Calculated properties

Crystal, Symmetry, System, Theory, Remark, Result
"Si(100)-(2×1), with one H on each dimer atom", -, "one impact of a neutral 50 eV Ar atom, incident at 55° from the normal, on a line that passes 1.74 Å from H 1.4 Å above the top and 0.54 Å from H 1.4 Å above the top, slab at 0 K", r2SCAN molecular dynamics, "one trajectory, not a mean", total kinetic energy of the atoms remaining at the end of the 328 fs trajectory 11.30 eV; increase in potential energy at the end of the 328 fs run 12.26 eV; cumulative energy removed by heat-bath damping at the end of the run (t = 328 fs) 7.83 eV
amorphous In-Ga-Zn oxide (In:Ga:Zn = 3:2:1), -, "O atom (bonded to 2 Ga and 1 Zn; 3.82 Å from the defect) at an O vacancy (charge 0; the missing O was bonded to 3 In and 1 Zn; nearest metals In at 1.9 Å, Zn at 1.9 Å, In at 2.1 Å, In at 3.2 Å and Zn at 3.5 Å)", LAK on r2SCAN geometries, such values missed their lab check; a learned potential made the glass; it may ionize in a larger cell, C_Q(¹⁷O) 4.68 MHz
interstitial C near the interface of SiO2 on Si(001) (model 2), -, "1.3 Å into the Si from interface 1, bonded to 3 Si at charge +1, bonded to 3 Si at charge -2", TASK, one site in one model; one charge is only metastable; the same calculation in HSE06 missed its lab check, thermodynamic transition level ε(0/-1) relative to the Si valence band maximum 1.16 eV
As-vacancy defect near the interface of pseudomorphically strained In0.5Al0.5As on In0.5Ga0.5As(001), -, "0.7 Å into the In0.5Ga0.5As from interface 1, at a site bonded to 1 Al + 1 Ga + 2 In", hybrid DFT (HSE06), one site in one model; one charge is only metastable; this method missed its lab check, defect level above the In0.5Ga0.5As VBM for a change of charge from +3 to +2 with atoms frozen in the initial-state geometry 0.51 eV; E_relax after vertical transition (+3 → +2) 0.52 eV; ΔQ (+3/+2) 9.8 amu^½ Å
pre-reactive complex for the protonolysis reaction W(OH)2Cl3 + H2O → W(OH)3Cl2 + HCl in the gas phase, -, doublet state, PBE0-D3(BJ)//ωB97X-D3(BJ), not checked against measurements; strong spin-orbit coupling is left out, "H_rel (298 K, separated reactants as zero) -63.4 kJ/mol"
amorphous 1:3:6 indium-gallium-zinc oxide, -, "O atom (bonded to 2 Ga and 1 Zn; 3.40 Å from the defect) at an O vacancy with one H 4.2 Å away (charge -1; as H on metal; the missing O was bonded to 1 Ga and 3 Zn; the metals nearest to the vacant site are Zn at 1.4 Å, Zn at 1.4 Å, Zn at 1.6 Å, Zn at 3.4 Å and Zn at 3.4 Å)", DFT (r2SCAN), "such values missed their lab check; a learned potential made the glass; metals trap two of the electrons, and in HSE06 such forms are almost never as stable as charge +1", C_Q(¹⁷O) 5.07 MHz; EFG asymmetry parameter η 0.12
cubic boron arsenide, F-43m, "Mn-on-B substitution (MnB), N↑ − N↓ equivalent to 4 μB at q = 0 and 5 μB at q = -1", DFT (r2SCAN), "from an extrapolated curve; such barriers missed their lab check, and real ones can be far lower", "classical hole-capture energy barrier from the crossing of the configuration-coordinate curves, initial charge -1 0.97 eV"
wurtzite gallium nitride, P63mc, "vacancy-Ca pair (VN–CaGa), ground-state structure at each charge state q", hybrid DFT (HSE06), not checked against measurements, "lowest principal value of the elastic dipole tensor for q = +1, E_F = E_VBM (positive = expansive) 10.5 eV; middle principal elastic dipole moment at charge +1, Fermi level at VBM (sign convention: positive expands the crystal) 15.0 eV; largest eigenvalue of the defect force-dipole tensor at charge +1, with the Fermi level at the valence band edge (positive when the defect expands the lattice) 16.6 eV"